DFT results

With r2SCAN+U, we obtain for Cr3Ta8O24 [Pmm2] a volume of 11.6 Å³ per atom.

With r2SCAN meta-GGA, we obtain for MgPd14Pt [P4/mmm] a nearest neighbours (Mg–Pd) of 2.76 Å, a nearest neighbours (Pd–Pd) of 2.76 Å and a nearest neighbours (Pd–Pt) of 2.76 Å.

Calculations on C8H7NS [P21, monoclinic] with r2SCAN+rVV10 yield an electrons per atom (filled shells, C 2p) of 2.9, a band centre from the valence band top (filled shells, C 2p) of -4.17 eV, an electrons per atom (filled shells, H 1s) of 0.7, a band centre from the valence band top (filled shells, H 1s) of -5.30 eV, an electrons per atom (filled shells, N 2p) of 3.5 and a band centre from the valence band top (filled shells, N 2p) of -3.12 eV.

Calculations on Tl2CoF4 [C2/m, monoclinic] with r2SCAN+U shifted to the HSE06 gap yield a refractive index at 589 nm (at 49° from a) of 1.90, a refractive index at 589 nm (along b) of 1.92 and a refractive index at 589 nm (at 30° from c) of 1.95.

With r2SCAN shifted to the HSE06 gap + spin-orbit coupling, we obtain for Pb4IF7 [Cmcm, orthorhombic] a refractive index at long wavelengths of 2.05, an electronic permittivity of 4.22, a refractive index at 589 nm of 2.14, a birefringence at long wavelengths of 0.055, a birefringence at 589 nm of 0.077 and a Abbe number of 16.

Calculations on ZrTaAu [P4/nmm] with r2SCAN meta-GGA yield a mean Bader basin volume (Zr) of 14.6 Å³, a mean Bader basin volume (Ta) of 21.1 Å³ and a mean Bader basin volume (Au) of 22.0 Å³.

With r2SCAN meta-GGA, we obtain for Sr2Cu4GaSn3 [P-4m2] a resistivity times mean free path along worst axis of 17.9 ×10⁻¹⁶ Ω m².

Calculations on Y2ZrO5 [Pnma, orthorhombic] with r2SCAN shifted to the HSE06 gap yield a refractive index at 589 nm (along a) of 2.12, a refractive index at 589 nm (along b) of 2.15 and a refractive index at 589 nm (along c) of 2.10.

With HSE06 hybrid DFT, we obtain for Fe2VS4 [Cm, monoclinic] a calculated band gap of 1.01 eV.

With r2SCAN meta-GGA, we obtain for Sr2NiRhGa4 [Amm2, orthorhombic] a resistivity times mean free path along worst axis of 23.0 ×10⁻¹⁶ Ω m².

Calculations on ThOBr [R-3m, rhombohedral] with HSE06 hybrid DFT yield a calculated band gap of 1.41 eV.

Calculations on Ba8PdZn2 [C2/m] with r2SCAN+rVV10 yield a resistivity times mean free path along worst axis of 79.0 ×10⁻¹⁶ Ω m² and a spin polarisation of current of 6 %.

With r2SCAN meta-GGA, we obtain for Ti4CoGa3 [P4/mmm, tetragonal] an electrons per atom (filled shells, Ga 4p) of 2.4 and a band centre from the Fermi level (filled shells, Ga 4p) of -3.18 eV.

With r2SCAN meta-GGA, we obtain for CaYZnAl [P4mm, tetragonal] a volume of 24.0 Å³ per atom.

With r2SCAN+U, we obtain for Li2SrUCl8 [Cmmm, orthorhombic] a nearest neighbours (Li–Cl) of 2.37 Å, a nearest neighbours (U–Cl) of 2.56 Å and a nearest neighbours (Sr–Cl) of 2.83 Å.

Calculations on Pb8Cd(BO3)6 [R-3, rhombohedral] with r2SCAN shifted to the HSE06 gap yield an onset of direct absorption at 1 per μm of 4.13 eV, a calculated onset above band gap of 0.10 eV, an onset of direct absorption at 10 per μm of 4.62 eV, a direct absorption at 589 nm of 0.00 per μm and an efficiency of an ideal solar cell 0.5 μm thick by direct absorption of 0.0 %.

Calculations on TiV2Al2 [P4/mbm, tetragonal] with r2SCAN meta-GGA yield a mean Bader charge (Ti) of 1.01 e and a mean Bader charge (V) of 0.12 e.

Calculations on TiP-type zirconium monoarsenide [P63/mmc, hexagonal] with r2SCAN meta-GGA yield a plasma frequency of 2.95 eV, a rms Fermi velocity of 4.43 ×10⁵ m/s, a resistivity times mean free path of 27.2 ×10⁻¹⁶ Ω m², a lowest plasma frequency of 2.33 eV, a highest plasma frequency of 3.22 eV and a resistivity times mean free path along best axis of 23.7 ×10⁻¹⁶ Ω m².

Calculations on BaAgAu2Si [P4/mmm, tetragonal] with r2SCAN meta-GGA yield a mean Bader basin volume (Ba) of 26.7 Å³, a mean Bader basin volume (Ag) of 24.3 Å³, a mean Bader basin volume (Au) of 29.1 Å³ and a mean Bader basin volume (Si) of 12.8 Å³.

With HSE06 hybrid DFT, we obtain for TlIn2GaF6 [R-3, rhombohedral] a calculated band gap of 3.42 eV.

With r2SCAN meta-GGA, we obtain for Ni3Pt2Au [P4/mmm, tetragonal] a log moment slope with log volume of 1.49 and a hydrostatic bulk modulus of 205 GPa.

With r2SCAN meta-GGA, we obtain for MnNiRhGe [I-4m2, tetragonal] a mean Bader charge (Mn) of 0.79 e, a mean Bader charge (Ni) of -0.13 e, a mean Bader charge (Rh) of -0.73 e and a mean Bader charge (Ge) of 0.07 e.

Calculations on Ba2BiSb2 [P4/mbm, tetragonal] with r2SCAN+rVV10 yield an electrons per atom (filled shells, Ba 5p) of 6.0, a band centre from the Fermi level (filled shells, Ba 5p) of -14.09 eV, an electrons per atom (filled shells, Bi 6s) of 1.9, a band centre from the Fermi level (filled shells, Bi 6s) of -10.82 eV, an electrons per atom (filled shells, Bi 6p) of 3.7 and a band centre from the Fermi level (filled shells, Bi 6p) of -2.29 eV.

With r2SCAN meta-GGA, we obtain for LaRh6SiAs3 [P-6m2, hexagonal] a mean Bader charge (La) of 1.58 e, a mean Bader charge (Rh) of -0.32 e, a mean Bader charge (Si) of 0.83 e and a mean Bader charge (As) of -0.16 e.